Computed values

* H-terminated Si(111) (one H per surface Si atom), ordered monolayer of the alkyne C20H38 (Si-H* + R-C≡CH → Si-CH=CHR*, R = octadecyl): BEEF-vdW on rev-vdW-DF2 geometries (remark: not checked against measurements; a small difference, which magnifies errors) incremental reaction energy per added molecule (3.13 → 3.91 nm⁻², negative if exothermic) -3.4 eV, incremental reaction energy per added molecule (3.91 → 5.21 nm⁻², negative if exothermic) 3.9 eV
* amorphous Si2N2O with 1.7 NH2, 3.4 OH and 3.4 NH per nm², inhibitor layer of butanethiol (bound by BuSH + NH2* → C4H9S* + NH3), 1.18 nm² cell: optB88-vdW//r2SCAN+rVV10 (remark: r2SCAN+rVV10 missed its lab check on layers' densities and losses; another form might fill its gaps; one patch of a glass that a learned potential made; the slab has a lower form; this layer may not form) differential adsorption reaction energy per molecule, 0.8 → 1.7 molecules/nm² (negative = exothermic) -0.28 eV
* Au(111) (clean surface), ordered monolayer of the thiol C12H26S (R-SH → RS* + ½ H2, R = dodecyl): rev-vdW-DF2 (remark: not checked against measurements; without the metal adatoms that real thiolates bind; without the herringbone reconstruction; a small difference, which magnifies errors) incremental reaction energy per added molecule (3.92 → 4.58 nm⁻², negative if exothermic) -1.6 eV, incremental reaction energy per added molecule (4.58 → 5.49 nm⁻², negative if exothermic) -0.5 eV
* bare (110) face of tungsten, inhibitor layer of chlorotrimethylsilane (bound by SiMe3Cl → SiC3H9* + Cl*), 1.48 nm² cell: rev-vdW-DF2//r2SCAN+rVV10 (remark: r2SCAN+rVV10 missed its lab check on layers' densities and losses; its electronic state is in doubt) differential adsorption reaction energy per molecule, 0 → 0.7 molecules/nm² (negative = exothermic) -2.08 eV, differential adsorption reaction energy per molecule, 0.7 → 1.3 molecules/nm² (negative = exothermic) -2.19 eV, differential adsorption reaction energy per molecule, 1.3 → 2 molecules/nm² (negative = exothermic) -2.01 eV, differential adsorption reaction energy per molecule, 2 → 2.7 molecules/nm² (negative = exothermic) -0.28 eV
* bare (111)-oriented Cu2O surface, ordered monolayer of the thiol C10H5F17S (R-SH → RS* + H*, R = 1H,1H,2H,2H-perfluorodecyl, H* on a surface anion): optB88-vdW on rev-vdW-DF2 geometries (remark: not checked against measurements; a non-stoichiometric surface may be more stable; a small difference, which magnifies errors; at one density or more, includes a rearrangement of the surface) incremental reaction energy per added molecule (1.61 → 2.15 nm⁻², negative if exothermic) -3.2 eV, incremental reaction energy per added molecule (2.15 → 3.23 nm⁻², negative if exothermic) -2.7 eV
* non-crystalline Ta2O5 with 4.7 surface OH groups per square nanometer, inhibitor layer of 3-hexyne (bound by hexyne + H* → C6H11*), 1.27 nm² cell: r2SCAN+rVV10 (remark: this method missed its lab check on layers' densities and losses; one patch of a glass that a learned potential made; the slab has a lower form; this layer may not form) differential adsorption reaction energy per molecule, 0 → 0.8 molecules/nm² (negative = exothermic) -2.00 eV, differential adsorption reaction energy per molecule, 0.8 → 1.6 molecules/nm² (negative = exothermic) -1.95 eV, differential adsorption reaction energy per molecule, 1.6 → 2.4 molecules/nm² (negative = exothermic) -1.78 eV, differential adsorption reaction energy per molecule, 2.4 → 3.1 molecules/nm² (negative = exothermic) -1.78 eV, differential adsorption reaction energy per molecule, 3.1 → 3.9 molecules/nm² (negative = exothermic) -1.31 eV
* bare (111) face of copper, inhibitor layer of pentanenitrile (bound by BuCN → C5H8N* + ½ H2), 1.48 nm² cell: rev-vdW-DF2//r2SCAN+rVV10 (remark: r2SCAN+rVV10 missed its lab check on layers' densities and losses; the full layer is unfavourable at 200 °C and 100 Pa; this layer may not form) differential adsorption reaction energy per molecule, 5.4 → 6.1 molecules/nm² (negative = exothermic) 0.47 eV, differential adsorption reaction energy per molecule, 6.1 → 6.7 molecules/nm² (negative = exothermic) 1.02 eV
* non-crystalline HfO2 with 6.7 surface OH groups per square nanometer, inhibitor layer of chlorotrimethylsilane (bound by SiMe3Cl + H* → SiC3H9* + HCl), 1.19 nm² cell: rev-vdW-DF2//r2SCAN+rVV10 (remark: r2SCAN+rVV10 missed its lab check on layers' densities and losses; one patch of a glass that a learned potential made) differential adsorption reaction energy per molecule, 0 → 0.8 molecules/nm² (negative = exothermic) -0.21 eV, differential adsorption reaction energy per molecule, 0.8 → 1.7 molecules/nm² (negative = exothermic) -0.27 eV, differential adsorption reaction energy per molecule, 1.7 → 2.5 molecules/nm² (negative = exothermic) 0.03 eV, differential adsorption reaction energy per molecule, 2.5 → 3.3 molecules/nm² (negative = exothermic) 0.34 eV
* bare anatase TiO2(101), ordered monolayer of the thiol C10H5F17S (R-SH → RS* + H*, R = 1H,1H,2H,2H-perfluorodecyl, H* on a surface anion): optB88-vdW on rev-vdW-DF2 geometries (remark: not checked against measurements; a small difference, which magnifies errors; at one density or more, protons moved, so the layer isn't quite the equation's product) incremental reaction energy per added molecule (2.07 → 2.58 nm⁻², negative if exothermic) -2.4 eV, incremental reaction energy per added molecule (2.58 → 3.45 nm⁻², negative if exothermic) -1.6 eV
* (0001) face of α-quartz (SiO2) carrying 9.7 geminal silanol groups per square nanometre, ordered monolayer of the aminosilane C12H29NSi (O-H* + R-SiMe2(NMe2) → O-SiMe2R* + HNMe2, R = octyl): rev-vdW-DF2 (remark: not checked against measurements; a small difference, which magnifies errors) incremental reaction energy per added molecule (1.95 → 2.44 nm⁻², negative if exothermic) -0.8 eV, incremental reaction energy per added molecule (2.44 → 3.25 nm⁻², negative if exothermic) 0.2 eV
* bare (0001) face of ruthenium, inhibitor layer of methanesulfonic acid (bound by MeSO3H → CH3SO3* + ½ H2), 1.57 nm² cell: optB88-vdW//r2SCAN+rVV10 (remark: r2SCAN+rVV10 missed its lab check on layers' densities and losses) differential adsorption reaction energy per molecule, 0 → 0.6 molecules/nm² (negative = exothermic) -1.96 eV, differential adsorption reaction energy per molecule, 0.6 → 1.3 molecules/nm² (negative = exothermic) -1.95 eV, differential adsorption reaction energy per molecule, 1.3 → 1.9 molecules/nm² (negative = exothermic) -1.92 eV, differential adsorption reaction energy per molecule, 1.9 → 2.5 molecules/nm² (negative = exothermic) -1.92 eV, differential adsorption reaction energy per molecule, 2.5 → 3.2 molecules/nm² (negative = exothermic) -1.85 eV, differential adsorption reaction energy per molecule, 3.2 → 3.8 molecules/nm² (negative = exothermic) -1.86 eV
* bare (110) face of molybdenum, inhibitor layer of trimethoxy(propyl)silane (bound by Si(nPr)(OMe)3 → SiC5H13O2* + CH2O* + ½ H2), 1.54 nm² cell: rev-vdW-DF2//r2SCAN+rVV10 (remark: r2SCAN+rVV10 missed its lab check on layers' densities and losses; the first product reacted further) differential adsorption reaction energy per molecule, 0 → 0.7 molecules/nm² (negative = exothermic) -2.66 eV, differential adsorption reaction energy per molecule, 0.7 → 1.3 molecules/nm² (negative = exothermic) -2.41 eV, differential adsorption reaction energy per molecule, 1.3 → 2 molecules/nm² (negative = exothermic) -1.20 eV
* bare α-Al2O3(0001), ordered monolayer of the phosphonic acid C12H24F3O3P (R-PO(OH)2 → RPO3H* + H*, R = 12,12,12-trifluorododecyl, H* on a surface anion): optB88-vdW on rev-vdW-DF2 geometries (remark: not checked against measurements; a small difference, which magnifies errors; at one density or more, protons moved, so the layer isn't quite the equation's product; at one density or more, includes a rearrangement of the surface) incremental reaction energy per added molecule (2.56 → 3.41 nm⁻², negative if exothermic) -3.5 eV
* NH2/NH-terminated amorphous Si3N4 (4.3 NH2/nm², 4.3 NH/nm²), inhibitor layer of chlorotrimethylsilane (bound by SiMe3Cl + H* → SiC3H9* + HCl), 1.16 nm² cell: optB88-vdW//r2SCAN+rVV10 (remark: r2SCAN+rVV10 missed its lab check on layers' densities and losses; one patch of a glass that a learned potential made; the full layer is unfavourable at 200 °C and 100 Pa; the slab has a lower form; this layer may not form) differential adsorption reaction energy per molecule, 1.7 → 2.6 molecules/nm² (negative = exothermic) 0.43 eV, differential adsorption reaction energy per molecule, 2.6 → 3.4 molecules/nm² (negative = exothermic) 0.93 eV
* bare (100)-oriented TiN surface, ordered monolayer of the carboxylic acid C3H6O2 (R-COOH → RCOO* + ½ H2, R = ethyl): optB88-vdW on rev-vdW-DF2 geometries (remark: not checked against measurements; a small difference, which magnifies errors) incremental reaction energy per added molecule (3.20 → 3.74 nm⁻², negative if exothermic) -2.8 eV, incremental reaction energy per added molecule (3.74 → 4.48 nm⁻², negative if exothermic) -2.8 eV
* amorphous WO3 with an OH density of 4.1 nm⁻², as a model of native W oxide, inhibitor layer of acetylacetone (enol) (bound by Hacac → C5H7O2* + H*), 1.46 nm² cell: rev-vdW-DF2//r2SCAN+rVV10 (remark: r2SCAN+rVV10 missed its lab check on layers' densities and losses; one more molecule would fit; one patch of a glass that a learned potential made; this layer may not form) differential adsorption reaction energy per molecule, 0 → 0.7 molecules/nm² (negative = exothermic) -1.09 eV, differential adsorption reaction energy per molecule, 0.7 → 1.4 molecules/nm² (negative = exothermic) -0.02 eV
* bare Ta(110), ordered monolayer of the thiol C8H18S (R-SH → RS* + ½ H2, R = octyl): optB88-vdW on rev-vdW-DF2 geometries (remark: not checked against measurements; a small difference, which magnifies errors) incremental reaction energy per added molecule (3.72 → 4.35 nm⁻², negative if exothermic) -3.5 eV, incremental reaction energy per added molecule (4.35 → 5.21 nm⁻², negative if exothermic) -2.5 eV
* hydroxylated m-ZrO2(-111) slab carrying 4.5 bridging OH per nm², inhibitor layer of butylphosphonic acid (bound by BuPO3H2 + OH* → PC4H10O3* + H2O), 1.33 nm² cell: rev-vdW-DF2//r2SCAN+rVV10 (remark: r2SCAN+rVV10 missed its lab check on layers' densities and losses) differential adsorption reaction energy per molecule, 0 → 0.8 molecules/nm² (negative = exothermic) -1.64 eV, differential adsorption reaction energy per molecule, 0.8 → 1.5 molecules/nm² (negative = exothermic) -2.08 eV, differential adsorption reaction energy per molecule, 1.5 → 2.3 molecules/nm² (negative = exothermic) -2.33 eV, differential adsorption reaction energy per molecule, 2.3 → 3 molecules/nm² (negative = exothermic) -1.02 eV, differential adsorption reaction energy per molecule, 3 → 3.8 molecules/nm² (negative = exothermic) -1.17 eV, differential adsorption reaction energy per molecule, 3.8 → 4.5 molecules/nm² (negative = exothermic) -1.07 eV
* hydroxylated (0001) face of hexagonal La2O3 at an areal OH density of 10.0 nm⁻², inhibitor layer of aniline (bound by aniline + OH* → C6H6N* + H2O), 1.20 nm² cell: HSE06-D3(BJ)//r2SCAN+rVV10 (remark: r2SCAN+rVV10 missed its lab check on layers' densities and losses; sensitive to the site; the slab has a lower form) differential adsorption reaction energy per molecule, 0 → 0.8 molecules/nm² (negative = exothermic) -0.07 eV, differential adsorption reaction energy per molecule, 0.8 → 1.7 molecules/nm² (negative = exothermic) 0.12 eV, differential adsorption reaction energy per molecule, 1.7 → 2.5 molecules/nm² (negative = exothermic) 0.03 eV